DFT results

YScCuAg in F-43m by PET-OMat-S (machine-learned potential) -> longitudinal wave speed cL in a polycrystal 4.045 km/s, polycrystalline transverse sound velocity 1.845 km/s, Debye temperature ΘD from the average sound velocity 225.3 K